Computed values

At the LAK + Landauer transport level, the Σ85 (760)[001] symmetric tilt grain boundary in fcc Al (remark: the same calculation in r2SCAN missed its lab check) shows a RA of 0.223 fΩ m², a 1 − T̄ (T̄ = mean electron transmission probability) of 23.0 % and a G/A (Landauer) of 1.030 ×10¹⁵ S/m².

At the PBE0-D3(BJ)/SMD//B3LYP-D4 with no outer waters and a literature proton hydration energy level, the acid dissociation [Ni(OH)2(H2O)4]⁺ ⇌ [Ni(OH)3(H2O)3] + H⁺ in water (remark: the same calculation in ωB97M-V/SMD missed its lab check; the method's mean absolute error on like measurements is 4.1 log units) shows an acidity constant pK_a at 25 °C of 6.2.

At the transition-state theory on ωB97M-V//r2SCAN+rVV10 level, the reaction O-H* + IMe → O* and (IMe·H)* (IMe = 1,3-dimethylimidazol-2-ylidene) on amorphous SiO2 with 4.1 OH per nm² (1.45 nm² cell, gas at 10 Pa) (remark: r2SCAN+rVV10 missed its lab check on sticking probabilities; no saddle was found; one patch of a glass that a learned potential made; the reference surface relaxed to a lower form; the slab has a lower form) shows a log10 of the gross forward rate per site in s⁻¹ at 250 °C, not corrected for the reverse reaction of 4.4.

According to optB88-vdW//rev-vdW-DF2, SiCl2(ads) on Ru(0001) (remark: the same calculation in rev-vdW-DF2 missed its lab check) has a surface binding energy of the adsorbate, Eb (negative if bound) of -3.27 eV and a formation energy referenced to gas-phase HCl, SiH4 and H2 of -3.52 eV.